Relaxed structures from a DFT study of a Ge dangling bond (backed by two Si and one Ge) near the interface of SiO2 on relaxed Si0.75Ge0.25(001)

They can include metastable forms and reference structures, such as a clean host or a free molecule. Learned potentials proposed many of the starting structures, and made any amorphous part.

A reaction's end (ClGe24H4O72Si112, net moment 1 μB), relaxed in r2SCAN:
213
Lattice="10.9898 0 0 0 10.9898 0 0.0872 0.6446 30.3031" pbc="T T T"
H 2.729 8.331 0.005
O 10.632 5.236 0.107
O 10.913 0.366 0.301
O 5.273 9.127 0.438
O 3.5 10.963 0.381
Ge 6.61 1.202 0.539
Ge 1.724 7.307 0.516
Si 4.688 4.689 0.707
Si 6.56 6.26 0.712
Si 0.944 1.532 0.845
Si 9.861 10.187 0.776
Si 9.501 4.362 0.879
Si 5.772 8.225 1.719
Si 2.735 0.402 1.802
Si 5.606 2.901 1.936
Si 2.874 5.694 1.873
Si 0.118 8.491 1.903
Si 8.208 0.202 2.045
Si 10.816 2.969 2.191
Si 8.209 5.665 2.244
Si 4.219 7.09 3.222
Si 1.55 9.813 3.22
Si 4.161 1.603 3.26
Si 1.457 4.328 3.254
Si 9.702 7.143 3.302
Si 6.955 9.656 3.264
Si 9.534 1.539 3.478
Si 6.945 4.15 3.456
Ge 5.522 0.108 4.59
Si 2.819 2.965 4.647
Si 2.876 8.45 4.624
Ge 0.087 0.131 4.652
Ge 5.522 5.64 4.668
Ge 0.072 5.695 4.651
Si 8.359 8.445 4.71
Si 8.29 2.9 4.873
Ge 1.486 7.087 6.047
Ge 6.892 1.477 6.12
Ge 1.467 1.57 6.051
Si 4.155 4.287 6.087
Si 9.709 4.308 6.096
Ge 6.974 7.031 6.061
Si 4.186 9.774 6.056
Si 9.709 9.777 6.1
Si 2.846 0.16 7.428
Si 0.082 2.939 7.436
Si 2.823 5.672 7.444
Si 5.57 8.43 7.414
Si 5.53 2.915 7.454
Si 8.347 5.652 7.456
Si 0.086 8.425 7.46
Si 8.344 11.134 7.464
Si 4.18 1.546 8.806
Si 9.703 1.564 8.783
Si 1.463 4.281 8.783
Si 6.975 4.256 8.784
Si 9.694 7.043 8.798
Si 4.201 7.063 8.771
Si 1.491 9.778 8.8
Si 6.964 9.761 8.782
Si 2.837 2.938 10.142
Ge 5.575 5.657 10.131
Si 8.324 8.414 10.136
Si 8.364 2.92 10.161
Ge 0.067 5.63 10.171
Si 2.87 8.42 10.171
Ge 5.588 11.147 10.169
Ge 0.097 11.167 10.163
Si 4.192 4.283 11.509
Si 9.685 9.758 11.488
Ge 1.504 1.589 11.59
Ge 7.012 1.558 11.587
Si 9.692 4.257 11.583
Ge 1.501 7.009 11.564
Ge 6.962 7.056 11.564
Si 4.228 9.768 11.569
Si 0.045 8.404 12.834
Si 5.575 2.989 12.877
Si 8.332 5.644 12.918
Si 8.397 11.094 12.923
Si 2.911 11.167 12.925
Si 0.104 2.957 12.982
Si 2.88 5.596 12.954
Si 5.566 8.41 12.974
Si 1.445 9.755 14.115
Si 9.718 7.013 14.223
Si 9.746 1.515 14.258
Si 4.317 1.592 14.255
Si 6.872 4.383 14.275
Si 4.167 7.025 14.321
Si 7.044 9.713 14.292
Si 1.549 4.244 14.383
Si 8.25 2.897 15.421
Si 2.722 8.412 15.553
Ge 0.188 11.126 15.621
Ge 5.739 11.179 15.614
Si 2.926 2.818 15.735
Ge 0.239 5.822 15.67
Si 8.409 8.339 15.67
Ge 5.551 5.782 15.819
Ge 9.663 4.289 16.697
Ge 3.835 10.144 16.676
Si 2.128 0.833 16.849
Si 10.175 9.362 16.838
Si 7.116 1.607 16.977
Si 0.949 7.747 16.982
Si 4.223 4.265 17.117
Si 6.995 7.183 17.214
Cl 10.892 2.736 17.674
O 8.31 0.932 17.89
H 4.061 9.738 18.119
O 3.237 5.094 18.191
O 7.637 6.086 18.241
O 6.355 8.336 18.212
Si 5.591 2.76 18.317
O 9.763 9.794 18.382
O 2.057 0.705 18.521
O 1.142 7.65 18.637
O 4.524 1.669 18.929
H 9.34 4.355 18.998
Si 8.831 10.936 19.051
O 0.805 5.188 19.284
O 2.275 3.005 19.449
Si 2.29 4.584 19.414
Si 8.677 5.596 19.385
Si 3.008 1.589 19.493
O 6.461 3.397 19.546
O 9.764 6.782 19.596
Si 0.386 6.696 19.71
Si 6.452 9.051 19.668
O 7.492 10.276 19.681
O 9.688 0.723 20.198
O 4.995 9.599 20.162
O 7.915 5.213 20.761
O 5.325 5.364 20.838
O 6.945 7.992 20.806
Si 6.558 4.342 20.851
O 2.787 5.019 20.882
O 3.736 7.438 20.907
O 3.14 1.134 21.026
O 0.812 6.977 21.24
Si 3.962 5.937 21.444
Si 4.161 8.915 21.386
Si 10.22 11.315 21.678
O 2.833 9.704 21.828
O 9.898 9.742 21.842
O 0.813 0.508 21.952
Si 2.395 11.237 22.141
O 6.574 3.406 22.15
Si 6.674 8.057 22.41
O 5.221 8.762 22.626
O 9.394 1.142 22.797
Si 0.413 6.677 22.775
O 3.941 5.88 23.05
O 6.71 6.564 22.998
O 10.897 5.175 23.122
O 10.075 7.509 23.112
O 7.795 8.918 23.176
Si 9.405 8.951 23.152
O 2.903 0.593 23.634
Si 6.264 3.079 23.695
O 1.679 7.026 23.729
O 4.899 2.251 23.816
Si 8.997 1.84 24.197
O 7.422 2.123 24.258
O 9.809 3.206 24.317
Si 3.034 6.344 24.306
Si 9.985 4.787 24.412
Si 6.991 5.883 24.439
O 6.187 4.478 24.514
O 8.562 5.55 24.528
O 9.907 9.606 24.507
Si 3.853 1.383 24.678
O 2.732 5.031 25.179
O 3.856 7.403 25.207
O 9.338 0.939 25.487
O 2.937 2.429 25.495
O 6.459 6.929 25.566
O 10.791 5.142 25.761
Si 10.049 10.523 25.791
O 4.606 11.415 25.756
O 0.646 10.715 26.029
Si 3.113 3.86 26.208
Si 5.092 7.509 26.256
O 5.197 9.05 26.738
O 4.582 4.041 26.858
O 9.386 9.82 27.095
Si 4.461 10.46 27.07
Si 10.546 5.115 27.348
O 2.879 10.247 27.332
Si 1.409 10.871 27.444
O 2.145 3.911 27.474
O 4.822 6.579 27.552
O 9.051 5.639 27.694
O 1.357 1.431 27.837
O 10.694 3.605 27.965
Si 5.116 5.046 28.006
O 0.635 6.152 27.993
O 6.687 4.691 28.118
Si 1.161 2.954 28.293
O 0.59 10.005 28.537
O 5.052 11.101 28.453
Si 10.023 9.523 28.551
Si 7.93 5.421 28.832
O 10.061 7.975 28.968
Si 0.296 6.967 29.357
O 4.423 4.86 29.458
O 7.364 6.806 29.5
H 7.409 2.367 29.605
O 9.214 10.326 29.693
O 1.532 3.041 29.853
O 8.553 4.476 30.011
Si 5.062 11.228 30.09

A reaction's end (ClGe24H4O72Si112, net moment 1 μB), relaxed in r2SCAN:
213
Lattice="10.9898 0 0 0 10.9898 0 0.0872 0.6446 30.3031" pbc="T T T"
H 2.723 8.335 0.001
O 10.618 5.243 0.112
O 10.922 0.371 0.277
O 5.289 9.121 0.396
O 3.504 10.943 0.368
Ge 6.599 1.206 0.512
Ge 1.718 7.313 0.515
Si 4.681 4.711 0.682
Si 6.562 6.265 0.704
Si 9.865 10.195 0.75
Si 0.964 1.528 0.819
Si 9.492 4.361 0.879
Si 5.766 8.235 1.698
Si 2.738 0.392 1.788
Si 5.589 2.908 1.906
Si 2.868 5.702 1.867
Si 0.107 8.498 1.894
Si 8.202 0.209 2.016
Si 10.823 2.966 2.166
Si 8.2 5.666 2.242
Si 4.149 1.611 3.243
Si 1.443 4.336 3.243
Si 4.207 7.106 3.209
Si 6.941 9.671 3.244
Si 1.535 9.82 3.214
Si 9.687 7.152 3.295
Si 6.922 4.156 3.442
Si 9.524 1.549 3.455
Ge 0.066 0.14 4.64
Ge 5.506 0.119 4.579
Si 2.801 2.97 4.633
Ge 0.053 5.7 4.644
Si 2.858 8.457 4.619
Ge 5.502 5.65 4.655
Si 8.337 8.456 4.695
Si 8.273 2.907 4.856
Ge 1.44 1.583 6.04
Ge 6.947 7.046 6.049
Ge 1.461 7.097 6.041
Si 4.162 9.789 6.05
Ge 6.872 1.489 6.11
Si 4.13 4.299 6.073
Si 9.682 4.32 6.094
Si 9.682 9.789 6.088
Si 2.814 0.175 7.421
Si 0.056 2.948 7.436
Si 5.502 2.927 7.442
Si 2.797 5.68 7.435
Si 0.055 8.437 7.45
Si 5.542 8.44 7.411
Si 8.312 5.671 7.451
Si 8.316 11.143 7.458
Si 4.145 1.565 8.798
Si 9.669 1.571 8.782
Si 1.44 4.295 8.783
Si 6.934 4.274 8.777
Si 4.167 7.073 8.766
Si 9.656 7.066 8.796
Si 1.451 9.794 8.792
Si 6.932 9.776 8.781
Si 8.323 2.936 10.148
Ge 5.527 5.663 10.138
Si 8.288 8.438 10.147
Si 2.81 2.954 10.154
Ge 0.029 5.645 10.155
Si 2.826 8.433 10.157
Ge 0.057 11.173 10.173
Ge 5.547 11.165 10.16
Si 4.154 4.298 11.546
Si 9.636 9.784 11.523
Ge 1.462 1.606 11.592
Ge 6.959 1.589 11.576
Si 9.658 4.268 11.564
Ge 1.446 7.033 11.551
Ge 6.921 7.065 11.557
Si 4.178 9.784 11.552
Si 5.559 3.007 12.919
Si 8.303 5.651 12.899
Si 5.51 8.422 12.947
Si 10.983 8.402 12.855
Si 2.87 11.181 12.92
Si 8.337 11.157 12.934
Si 0.055 2.975 12.982
Si 2.794 5.614 12.954
Si 1.389 9.783 14.11
Si 9.668 6.984 14.247
Si 4.265 1.604 14.267
Si 9.669 1.592 14.295
Si 6.903 4.399 14.309
Si 4.096 7.043 14.284
Si 6.972 9.748 14.252
Si 1.452 4.281 14.407
Si 2.659 8.423 15.537
Si 8.299 3.007 15.601
Si 8.341 8.376 15.599
Ge 0.084 11.144 15.6
Ge 5.685 11.179 15.63
Si 2.842 2.841 15.717
Ge 5.51 5.803 15.738
Ge 0.081 5.74 15.798
Ge 3.751 10.157 16.679
Si 2.013 0.837 16.806
Si 10.116 9.339 16.796
Si 0.888 7.733 16.948
Si 7.13 1.57 16.987
Si 4.267 4.226 17.033
Ge 9.738 4.167 17.13
Si 6.896 7.261 17.102
O 8.382 0.943 17.878
O 7.534 6.162 18.11
O 6.295 8.4 18.14
H 3.932 9.753 18.13
O 3.421 5.135 18.154
Si 5.484 2.596 18.259
O 9.705 9.718 18.355
O 1.83 0.708 18.474
O 1.084 7.702 18.61
O 4.367 1.46 18.684
Si 8.726 5.433 18.915
Si 8.828 10.893 19.031
O 0.974 5.207 19.114
O 2.313 3.015 19.216
Si 2.437 4.59 19.321
Si 2.901 1.536 19.371
O 9.782 6.561 19.428
Si 0.396 6.632 19.618
Si 6.441 9.049 19.62
O 7.456 10.299 19.643
O 6.061 3.145 19.671
H 10.673 2.759 19.943
O 4.992 9.578 20.145
O 9.717 0.65 20.173
O 8.036 4.761 20.222
Si 6.6 4.223 20.728
O 6.98 7.984 20.734
O 2.961 4.917 20.805
O 5.518 5.417 20.831
O 3.046 1.137 20.917
O 3.76 7.385 20.87
Cl 10.754 3.326 21.093
O 0.772 6.86 21.168
Si 4.088 5.892 21.392
Si 4.182 8.865 21.361
Si 10.231 11.261 21.673
O 2.877 9.688 21.801
O 9.92 9.681 21.797
O 0.817 11.41 21.987
O 6.764 3.465 22.137
Si 2.412 11.218 22.091
Si 6.728 8.019 22.343
O 5.255 8.677 22.585
Si 0.445 6.646 22.735
O 9.365 1.033 22.802
O 6.852 6.525 22.923
O 4.016 5.833 22.999
O 10.107 7.474 23.084
O 7.819 8.904 23.124
Si 9.429 8.914 23.12
O 10.976 5.163 23.186
O 2.977 0.617 23.552
Si 6.338 3.1 23.648
O 1.757 7.038 23.611
O 4.971 2.261 23.718
Si 9.026 1.804 24.179
Si 3.091 6.346 24.229
O 7.463 2.141 24.269
O 9.876 3.154 24.264
Si 10.034 4.736 24.433
Si 7.051 5.873 24.393
O 6.211 4.49 24.478
O 8.61 5.495 24.54
O 9.916 9.569 24.48
Si 3.916 1.415 24.6
O 2.744 5.07 25.142
O 3.91 7.414 25.123
O 2.995 2.471 25.398
O 9.361 0.912 25.477
O 6.508 6.952 25.484
O 4.637 11.453 25.708
O 10.816 5.065 25.797
Si 10.068 10.491 25.76
O 0.667 10.681 25.986
Si 3.126 3.884 26.155
Si 5.141 7.533 26.177
O 5.239 9.078 26.654
O 4.58 4.077 26.832
Si 4.489 10.477 27.009
O 9.41 9.792 27.068
O 2.909 10.236 27.263
O 2.136 3.886 27.405
Si 10.562 5.078 27.38
Si 1.436 10.848 27.396
O 4.871 6.615 27.483
O 9.068 5.617 27.705
O 1.385 1.41 27.786
O 10.709 3.575 28.01
Si 5.124 5.086 27.97
O 0.651 6.124 28.011
O 6.687 4.702 28.106
Si 1.191 2.925 28.267
O 5.053 11.101 28.414
Si 10.05 9.515 28.524
O 0.621 9.99 28.5
Si 7.932 5.419 28.831
O 10.075 7.971 28.95
O 4.414 4.931 29.418
Si 0.3 6.96 29.358
O 7.37 6.809 29.493
H 7.398 2.378 29.581
O 9.24 10.329 29.658
O 1.596 3.005 29.822
O 8.539 4.472 30.016
Si 5.062 11.223 30.055

A reaction's end (ClGe24H4O72Si112, net moment 1 μB), relaxed in r2SCAN:
213
Lattice="10.9898 0 0 0 10.9898 0 0.0872 0.6446 30.3031" pbc="T T T"
O 10.642 5.219 0.095
O 10.92 0.372 0.302
O 5.27 9.138 0.428
O 3.496 10.974 0.375
Ge 6.61 1.208 0.527
Ge 1.727 7.312 0.516
Si 4.69 4.699 0.712
Si 6.557 6.275 0.712
Si 9.864 10.196 0.775
Si 0.945 1.539 0.858
Si 9.496 4.368 0.87
Si 5.769 8.24 1.714
Si 2.741 0.409 1.804
Si 5.614 2.908 1.931
Si 2.877 5.702 1.875
Si 0.123 8.5 1.901
Si 8.209 0.211 2.04
Si 10.808 2.978 2.193
Si 8.215 5.679 2.236
Si 1.459 4.334 3.25
Si 4.224 7.1 3.22
Si 1.557 9.82 3.219
Si 4.171 1.61 3.256
Si 9.711 7.151 3.299
Si 6.958 9.664 3.259
Si 6.957 4.158 3.449
Si 9.535 1.544 3.479
Ge 0.095 0.14 4.649
Ge 5.532 0.118 4.587
Si 2.828 2.973 4.641
Ge 0.082 5.704 4.648
Si 2.885 8.458 4.624
Ge 5.533 5.648 4.66
Si 8.367 8.454 4.703
Si 8.298 2.91 4.873
Ge 1.479 1.577 6.046
Ge 1.497 7.094 6.045
Ge 6.902 1.485 6.118
Si 4.167 4.294 6.079
Si 9.725 4.315 6.092
Ge 6.988 7.036 6.054
Si 4.198 9.783 6.053
Si 9.719 9.784 6.095
Si 2.86 0.17 7.424
Si 0.1 2.949 7.434
Si 5.542 2.924 7.45
Si 2.84 5.68 7.437
Si 8.364 5.659 7.449
Si 5.587 8.437 7.408
Si 0.099 8.433 7.455
Si 8.358 11.142 7.459
Si 4.195 1.554 8.802
Si 9.72 1.571 8.775
Si 1.488 4.289 8.782
Si 6.995 4.262 8.774
Si 9.712 7.049 8.793
Si 4.22 7.07 8.763
Si 1.507 9.786 8.794
Si 6.982 9.766 8.777
Si 2.865 2.949 10.146
Ge 5.602 5.667 10.119
Si 8.346 8.422 10.131
Si 8.381 2.922 10.154
Ge 0.091 5.639 10.164
Si 2.889 8.429 10.161
Ge 0.117 11.178 10.156
Ge 5.605 11.153 10.162
Si 4.239 4.291 11.505
Si 9.711 9.765 11.48
Ge 1.524 1.6 11.586
Ge 7.033 1.552 11.582
Si 9.718 4.258 11.567
Ge 1.529 7.019 11.557
Ge 6.985 7.064 11.558
Si 4.245 9.774 11.564
Si 0.074 8.419 12.827
Si 5.621 2.993 12.884
Si 2.92 5.605 12.933
Si 8.365 5.649 12.897
Si 8.419 11.089 12.918
Si 2.933 11.177 12.921
Si 0.122 2.965 12.979
Si 5.587 8.419 12.968
Si 1.466 9.773 14.121
Si 9.744 7.021 14.199
Si 9.741 1.532 14.251
Si 4.337 1.607 14.25
Si 6.948 4.375 14.275
Si 4.196 7.032 14.314
Si 7.06 9.716 14.296
Si 1.571 4.277 14.354
Si 8.344 2.95 15.486
Ge 0.265 5.852 15.639
Si 2.758 8.428 15.554
Ge 0.172 11.138 15.616
Ge 5.781 11.217 15.615
Si 2.915 2.828 15.713
Si 8.423 8.313 15.654
Ge 5.593 5.752 15.769
Ge 10.047 4.062 16.678
Ge 3.875 10.167 16.66
Si 2.124 0.823 16.825
Si 10.189 9.339 16.806
H 0.139 2.981 16.934
Si 7.186 1.62 16.999
Si 0.978 7.765 16.969
Si 4.283 4.23 17.055
Si 7.09 7.034 17.183
O 8.418 0.916 17.849
O 7.807 5.83 18.066
H 4.103 9.77 18.106
O 3.386 5.097 18.18
Si 5.589 2.725 18.311
O 6.458 8.099 18.276
O 9.775 9.721 18.365
O 2.015 0.673 18.496
O 1.115 7.716 18.641
O 4.483 1.65 18.897
Si 8.844 10.873 19.011
O 0.915 5.233 19.125
O 2.206 3.008 19.243
Si 2.36 4.58 19.327
Si 2.955 1.604 19.434
Cl 9.493 3.569 19.434
Si 8.689 5.468 19.375
O 9.788 6.633 19.516
O 6.299 3.456 19.582
O 7.459 10.238 19.559
Si 0.411 6.67 19.657
Si 6.495 8.953 19.655
O 5.01 9.464 20.1
O 9.682 0.639 20.182
O 7.794 5.336 20.699
Si 6.463 4.432 20.849
O 2.798 4.922 20.84
O 5.281 5.505 20.852
O 3.567 7.439 20.944
O 7.038 8.024 20.87
O 3.042 1.249 20.999
O 0.769 6.872 21.218
Si 3.87 5.941 21.448
Si 4.137 8.89 21.351
Si 10.188 11.28 21.68
O 2.869 9.781 21.756
O 9.834 9.72 21.88
O 0.779 0.467 21.954
Si 2.374 11.282 22.109
O 6.513 3.512 22.157
Si 6.667 8.051 22.448
O 5.191 8.724 22.594
O 9.369 1.16 22.762
Si 0.35 6.618 22.759
O 3.853 5.843 23.048
O 6.69 6.553 23.028
O 10.842 5.119 23.133
O 10.002 7.451 23.053
Si 9.37 8.907 23.184
O 7.759 8.907 23.271
O 2.877 0.622 23.608
Si 6.217 3.115 23.687
O 1.605 6.997 23.724
O 4.86 2.275 23.797
Si 8.949 1.816 24.176
O 7.383 2.144 24.199
Si 2.97 6.335 24.311
O 9.788 3.157 24.391
Si 9.95 4.745 24.442
Si 6.96 5.876 24.471
O 9.954 9.503 24.536
O 6.137 4.484 24.554
O 8.526 5.508 24.558
Si 3.825 1.399 24.665
O 2.69 5.035 25.206
O 3.816 7.401 25.184
O 9.218 0.842 25.427
O 2.912 2.433 25.501
O 6.426 6.935 25.584
O 4.586 11.423 25.732
O 10.774 5.133 25.77
Si 10.01 10.484 25.785
O 0.59 10.774 26.032
Si 3.088 3.861 26.223
Si 5.043 7.512 26.247
O 5.146 9.055 26.721
O 4.559 4.037 26.869
O 9.362 9.791 27.101
Si 4.429 10.475 27.051
O 2.843 10.279 27.298
Si 10.534 5.13 27.358
Si 1.373 10.896 27.439
O 2.125 3.918 27.49
O 4.765 6.581 27.542
O 9.039 5.661 27.693
O 1.327 1.446 27.863
O 10.676 3.627 27.993
Si 5.092 5.056 28.005
O 0.626 6.176 27.982
O 6.67 4.723 28.102
Si 1.141 2.969 28.317
O 5.025 11.105 28.437
O 0.575 10.001 28.523
Si 10.009 9.517 28.558
Si 7.914 5.444 28.827
O 10.05 7.977 29
Si 0.296 6.971 29.362
O 4.419 4.869 29.464
O 7.349 6.828 29.494
H 7.416 2.376 29.597
O 9.21 10.339 29.694
O 1.531 3.058 29.872
O 8.534 4.495 30.005
Si 5.054 11.236 30.076
H 2.816 8.978 30.297

A reaction's end (ClGe24H3O72Si112), relaxed in r2SCAN:
212
Lattice="10.9898 0 0 0 10.9898 0 0.0872 0.6446 30.3031" pbc="T T T"
H 2.731 8.347 0.037
O 10.64 5.248 0.134
O 10.909 0.369 0.302
O 5.285 9.126 0.43
O 3.506 10.955 0.381
Ge 6.604 1.209 0.541
Ge 1.726 7.32 0.542
Si 4.69 4.707 0.7
Si 6.568 6.267 0.716
Si 0.95 1.534 0.824
Si 9.86 10.192 0.787
Si 9.505 4.366 0.891
Si 5.769 8.231 1.723
Si 2.732 0.404 1.795
Si 5.591 2.909 1.934
Si 2.873 5.699 1.884
Si 0.108 8.497 1.922
Si 8.2 0.209 2.05
Si 10.823 2.967 2.186
Si 8.203 5.665 2.255
Si 4.208 7.103 3.231
Si 1.536 9.827 3.232
Si 4.144 1.611 3.262
Si 1.443 4.337 3.262
Si 9.684 7.15 3.317
Si 6.938 9.668 3.271
Si 9.524 1.552 3.481
Si 6.925 4.159 3.464
Ge 5.499 0.117 4.599
Si 2.856 8.458 4.636
Ge 0.064 0.14 4.663
Si 2.797 2.969 4.654
Ge 5.5 5.649 4.679
Ge 0.05 5.698 4.664
Si 8.334 8.453 4.72
Si 8.27 2.909 4.88
Ge 6.865 1.488 6.129
Ge 1.436 1.582 6.064
Si 4.126 4.297 6.095
Si 9.677 4.32 6.117
Ge 6.942 7.045 6.074
Ge 1.456 7.097 6.059
Si 4.157 9.787 6.071
Si 9.678 9.788 6.111
Si 2.809 0.17 7.445
Si 5.535 8.438 7.434
Si 0.047 2.945 7.456
Si 5.495 2.923 7.464
Si 2.788 5.678 7.455
Si 8.306 5.668 7.477
Si 0.049 8.433 7.472
Si 8.308 11.141 7.478
Si 4.139 1.561 8.821
Si 9.66 1.57 8.803
Si 1.426 4.292 8.803
Si 6.926 4.27 8.8
Si 4.157 7.07 8.787
Si 9.649 7.065 8.82
Si 1.446 9.788 8.815
Si 6.924 9.775 8.802
Si 2.796 2.947 10.169
Si 8.314 2.932 10.173
Ge 11.005 5.638 10.181
Ge 5.515 5.658 10.159
Si 2.818 8.426 10.183
Si 8.278 8.437 10.17
Ge 0.047 11.167 10.19
Ge 5.541 11.162 10.186
Si 9.627 9.783 11.544
Ge 1.451 1.598 11.608
Ge 6.954 1.586 11.605
Si 4.133 4.292 11.561
Si 9.64 4.266 11.597
Ge 1.435 7.021 11.575
Ge 6.909 7.061 11.575
Si 4.172 9.779 11.575
Si 5.534 3.002 12.931
Si 8.275 5.649 12.932
Si 10.97 8.394 12.87
Si 2.855 11.171 12.937
Si 0.043 2.964 13.001
Si 2.78 5.601 12.982
Si 5.505 8.415 12.971
Si 8.336 11.156 12.966
Si 1.378 9.767 14.123
Si 4.252 1.593 14.279
Si 9.678 1.585 14.333
Si 6.845 4.404 14.331
Si 4.082 7.037 14.305
Si 9.65 6.99 14.268
Si 6.974 9.738 14.276
Si 1.442 4.253 14.434
Si 2.646 8.412 15.549
Si 8.237 2.993 15.581
Si 8.344 8.382 15.646
Ge 0.109 11.128 15.629
Ge 5.666 11.161 15.63
Si 2.84 2.815 15.745
Ge 0.075 5.745 15.788
Ge 5.463 5.812 15.799
Ge 3.751 10.134 16.694
Si 2.036 0.819 16.852
Si 10.124 9.348 16.851
Si 7.085 1.56 16.98
Si 0.886 7.707 16.967
Si 4.193 4.237 17.094
Ge 9.582 4.273 17.104
Si 6.863 7.295 17.142
O 8.279 0.896 17.903
Cl 10.822 2.667 17.912
H 3.958 9.716 18.137
O 3.263 5.072 18.206
O 7.473 6.208 18.186
O 6.285 8.464 18.157
Si 5.486 2.633 18.262
O 9.726 9.763 18.404
O 1.91 0.672 18.523
O 1.127 7.586 18.613
O 4.408 1.476 18.709
Si 8.687 5.494 18.966
Si 8.817 10.923 19.079
O 0.865 5.105 19.339
Si 2.968 1.488 19.444
Si 2.364 4.534 19.448
O 9.763 6.616 19.446
O 2.352 2.956 19.471
O 6.16 3.156 19.641
Si 0.377 6.612 19.669
Si 6.43 9.073 19.656
O 7.483 10.286 19.736
O 9.694 0.7 20.219
O 4.985 9.608 20.19
O 8.077 4.787 20.293
Si 6.627 4.213 20.749
O 6.939 7.959 20.738
O 5.512 5.375 20.844
O 2.933 4.96 20.89
O 3.806 7.389 20.882
O 3.203 1.019 20.96
O 0.755 6.948 21.197
Si 4.107 5.9 21.426
Si 4.185 8.868 21.401
Si 10.276 11.308 21.685
O 0.875 0.517 21.924
O 2.852 9.636 21.874
O 10 9.728 21.864
O 6.77 3.433 22.144
Si 2.447 11.192 22.123
Si 6.729 8.023 22.351
O 5.265 8.69 22.622
O 9.471 1.132 22.823
Si 0.442 6.655 22.75
O 6.859 6.531 22.934
O 4.063 5.87 23.036
O 10.935 5.158 23.123
O 10.124 7.497 23.145
O 7.838 8.922 23.082
Si 9.445 8.936 23.146
O 2.981 0.595 23.594
O 1.757 6.998 23.636
O 5.003 2.224 23.747
Si 6.359 3.081 23.663
Si 9.079 1.839 24.221
O 7.509 2.15 24.28
Si 3.104 6.337 24.256
O 9.919 3.187 24.362
Si 10.045 4.776 24.428
Si 7.044 5.87 24.401
O 6.214 4.479 24.476
O 8.603 5.498 24.545
O 9.855 9.581 24.532
Si 3.938 1.391 24.629
O 2.778 5.041 25.145
O 3.887 7.415 25.171
O 3.023 2.451 25.426
O 9.394 0.935 25.514
O 6.49 6.942 25.494
O 4.658 11.431 25.737
O 10.84 5.183 25.77
Si 10.064 10.498 25.803
O 0.67 10.643 26.011
Si 3.156 3.868 26.173
Si 5.133 7.523 26.207
O 5.237 9.063 26.697
O 4.61 4.06 26.851
Si 4.497 10.468 27.045
O 9.401 9.816 27.115
O 2.914 10.25 27.303
O 2.163 3.886 27.421
Si 10.577 5.127 27.354
Si 1.434 10.849 27.42
O 4.876 6.599 27.511
O 9.082 5.651 27.703
O 1.359 1.419 27.776
O 10.714 3.605 27.943
Si 5.145 5.071 27.991
O 0.67 6.142 28.027
O 6.713 4.703 28.116
Si 1.177 2.938 28.251
O 5.069 11.098 28.443
O 0.62 10.006 28.538
Si 10.051 9.523 28.564
Si 7.954 5.432 28.835
O 10.086 7.975 28.976
O 4.437 4.905 29.439
Si 0.315 6.968 29.38
O 7.38 6.813 29.506
H 7.407 2.386 29.614
O 9.231 10.32 29.702
O 1.547 3.014 29.815
O 8.569 4.481 30.012
Si 5.068 11.226 30.082
